Computed values

## H2O2(ads) → OOH(ads) + H(ads) on acetylacetonate-covered Ir(111) (3.1 ligands/nm²), 1.61 nm² cell, acac: acetylacetonate
harmonic transition-state theory on RPBE//rev-vdW-DF2 results
remark: the layer has a lower arrangement that the search missed; the search may have missed a lower arrangement of the layer; any barrier to entering the layer is left out
log10 γ (reaction probability per gas-phase collision with the surface, no blocking by the layer, 300 °C): -13.6

## HCHO* → CH2* + O* on Ru(0001) precovered with 2.9 PF3/nm², slab area 1.02 × 10⁻¹⁴ cm² per cell
harmonic transition-state theory on r2SCAN+rVV10//rev-vdW-DF2 results
remark: the same calculation in rev-vdW-DF2 missed its lab check on clean surfaces' barriers; any barrier to entering the layer is left out
log10 γ (reaction probability per gas-phase collision with the surface, no blocking by the layer, 300 °C): 0.0

## the reaction Mo((CH3)3CN)2Cl2* → Mo((CH3)3CN)2Cl* + Cl* on Mo(110) precovered with 11.4 O per nm², 1.75 nm² cell
harmonic transition-state theory on r2SCAN+rVV10//rev-vdW-DF2 results
remark: the same calculation in rev-vdW-DF2 missed its lab check on clean surfaces' barriers; the layer has a lower arrangement that the search missed; the barrier may be too high, as the path starts above the reactants' lowest state; the layer rearranges into a higher form than its reference, and a lower one may exist; may be too fast, as any rise to the separated fragments isn't counted
log10 γ (reaction probability per gas-phase collision with the surface, no blocking by the layer, 300 °C): 0.0

## the reaction O2* → 2 O* on Rh(211) precovered with 1.7 acac per nm², 1.78 nm² cell, acac: acetylacetonate
harmonic transition-state theory on r2SCAN+rVV10//rev-vdW-DF2 results
remark: the same calculation in rev-vdW-DF2 missed its lab check on clean surfaces' barriers; any barrier to entering the layer is left out; the slab's lower magnetic state isn't used
log10 γ (reaction probability per gas-phase collision with the surface, no blocking by the layer, 300 °C): 0.0